Simulation summary

A neutral vacant O site (site 1 of 4) in monoclinic CaNbSi2O7 [C2, #5] (33-site supercell) was studied in HSE, where its DOS within ~0.4 eV of E_F equals 0.253 states/eV per atom.